Computed values

| formula | case | functional | remark | q (E_VBM ≤ EF ≤ E_CBM, In0.5Ga0.5As) [e] |
|---|---|---|---|---|
| near-interfacial arsenic vacancy in the Al2O3/In0.5Ga0.5As(110) system | 9.1 Å into the In0.5Ga0.5As from interface 2, the lower (110) face of In0.5Ga0.5As against Al2O3, site bonded to 2 Ga + 2 In | DFT (r2SCAN) | one site in one model; shallow levels aren't counted | 1 |